1. CeAgCd₂ in Fm-3m: hybrid DFT (HSE06) density of states within about 0.2 eV of the Fermi level 0.355 states/eV per atom, spin polarisation near the Fermi level -9.72 %, largest spin moment on one atom 0.993 μB
2. PdNiIn₂ in Fm-3m, neutral Ni_{Pd} defect, 32-atom simulation cell: N12 density of states within about 0.4 eV of the Fermi level 0.438 states/eV per atom
3. Ga4AlN2As3 in R3m, (11-20) surface, 5.5 Å film: DFT (r2SCAN) computed band gap 0.93 eV
4. Y₂Se₃ in C2/c, (010) surface plane, thickness t = 6.0 Å: DFT-PBEsol ionization potential 5.16 eV
5. Ni₁₇Si in P-6m2, two solute atoms far from each other: EV93 density of states within about 0.4 eV of the Fermi level 1.446 states/eV per atom, spin polarisation near the Fermi level -64.19 %, net spin moment of the cell 17.89 μB, largest spin moment on one atom 0.668 μB
6. AgAl₄InSe₈ in P-42m: AK13 mean electronic relative permittivity 5.196, long-wavelength refractive index (mean over directions) 2.280
7. Co₃AuSn₂ in P-3m1, (10-10) surface plane, thickness t = 3.7 Å: DFT (r2SCAN) mean distance to the nearest neighbour 2.510 Å, distance between the film's outermost nuclei 3.305 Å, shortest distance between two atoms 2.377 Å
8. stishovite (SiO₂) in P4₂/mnm, (101) surface plane, thickness t = 9.0 Å: DFT-PBEsol ionization potential 7.03 eV [expt.: SiO2 (amorphous): ionisation energy 9.4 eV]
9. Li₂RhO₂F in P-3m1, neutral V_{Rh} defect, 54-atom simulation cell: HISS computed widest gap near the Fermi level 2.777 eV, computed gap between filled and empty levels 1.041 eV, net spin moment of the cell 3 μB, largest spin moment on one atom 0.259 μB
10. beta-InSe, W_{Se} defect, 1/16 substitution: r²SCAN+rVV10 net spin moment of the cell 2 μB, largest spin moment on one atom 1.457 μB
11. RhAg₂Zn₅ in I4/mmm, (100) surface plane, thickness t = 5.9 Å: DFT (LDA) (remark: doubtful: it includes the strain energy of another functional's geometry) surface energy 1.79 J/m²
12. Sc₂Ag₂Cr₃WO₁₆ in P-4m2: DFT (r2SCAN) volume 12.8 Å³ per atom
13. CaNiAl, (010) film, about 8 Å thick (on the ordered crystal's own axes), with Pt for the outermost Ni: hybrid DFT (HSE06) work function 3.10 eV
14. PdNi₂Zn₃ in P4/mmm: DFT-PBEsol lowest optical phonon at the zone centre (negative if imaginary) 99.85 cm⁻¹
15. chalcopyrite CuGaTe₂ in I-42d: DFT (r2SCAN) onset of strong absorption (10 per μm) 1.540 eV, reflectance at 589 nm 34.62 %, refractive index at 589 nm 3.160, extinction coefficient at 589 nm 1.425, refractive index at 193 nm 1.622, extinction coefficient at 193 nm 2.347 [expt.: refractive index 2.83 (at 2480 nm)]
16. TiSnS₂Se₂ in P3m1, neutral V_{Ti} defect (site 2 of 2), pure-element reservoirs, 48-atom supercell: DFT (LDA) (remark: doubtful: it includes the strain energy of another functional's geometry) formation energy 5.23 eV